Calculations on the Σ9 (111)/(-1-15)[1-10] asymmetric tilt grain boundary in fcc Ir with DFT-r2SCAN yield a shortest Ir-Ir contact of 2.53 Å.